formula & symmetry & system & experimental value & method & remark & result \\
\hline
hexagonal BiCHf$_{2}$ & #194 & - & - & vdW-DF-cx & - & energy of formation -0.69 eV per atom \\
cubic AsIn & #205 & - & AsIn (F-43m): Knoop hardness = 3.8 GPa, longitudinal speed of sound = 4.35 km/s, transverse speed of sound = 2.35 km/s; AsIn (zinc blende, F-43m): Debye temperature = 247 K & DFT-r2SCAN & - & Vickers hardness (empirical estimate) 4.719 GPa; longitudinal speed of sound in a polycrystal 4.020 km/s; transverse speed of sound in a polycrystal 2.276 km/s; elastic Debye temperature 254.0 K \\
triclinic ORb$_{2}$Sb$_{2}$Se$_{3}$ & #1 & - & - & DFT-PBEsol & - & bulk modulus 12 GPa \\
TaSn3SSe7 & P3m1 & - & - & r²SCAN+D3(BJ) & - & elastic constant C33 32.85 GPa; elastic constant C44 9.94 GPa; Poisson's ratio (Hill average) 0.243 \\
orthorhombic B$_{2}$Mn$_{4}$TaTi & #38 & - & - & DFT-PBEsol & - & density of states within about 0.2 eV of the Fermi level 0.879 states/eV per atom; spin polarisation near the Fermi level -10.10 %; largest spin moment on one atom 0.277 μB \\
tetragonal EuO$_{6}$SrTi$_{2}$ & #121 & - & - & DFT (LDA) & - & net moment 0.68 μB per atom \\
monoclinic FK$_{2}$N$_{2}$ & #12 & - & - & DFT-PBEsol & - & density of states within about 0.2 eV of the Fermi level 0.455 states/eV per atom \\
kyanite (Al2SiO5) & P-1 & -1.6% uniaxial strain along [100] & unstrained Al2SiO5 (kyanite, P-1): band gap = 9.4 eV (300 K, normal-incidence specular reflectance) & PBE0@PBE & - & computed band gap 8.58 eV \\
trigonal Mg$_{3}$S$_{2}$Te & #164 & -1% uniaxial strain parallel to [11-20] & - & PBE0 & - & computed band gap 1.45 eV \\
orthorhombic CoMnTi$_{4}$ & #65 & - & - & DFT-PBEsol & - & bulk modulus 159 GPa \\
L12 CoNi$_{3}$ & #221 & - & - & DFT-r2SCAN & doubtful: the cell is unstable against strain in DFT & elastic constant C11 168.8 GPa; elastic constant C12 241.8 GPa; elastic constant C44 145.3 GPa \\
Y4RuNi3 & I4/mmm & I4/mmm order with 42% unlike pairs & - & SevenNet-l3i5 (machine-learned potential) & - & volume 19.8 Å³ per atom \\
tetragonal RuScZn$_{5}$ & #123 & at the lattice parameters of ScRuAl$_{5}$ & - & PBEsol+DMFT & - & largest lasting moment of a d shell in the paramagnet 0.116 μB; largest instantaneous moment of a d shell 1.295 μB; mass enhancement of the quasiparticles 1.069 \\
monoclinic Mo$_{2}$S$_{3}$Se$_{3}$Ti & #8 & - & - & r²SCAN+D3(BJ) & - & volume 19.5 Å³ per atom \\
hexagonal PdS$_{2}$V & #187 & - & - & DFT-PBEsol & - & volume 15.2 Å³ per atom \\
monoclinic AgSeTeY & #10 & - & - & PET-MAD-S 1.6 (machine-learned potential) & - & bulk modulus 47 GPa \\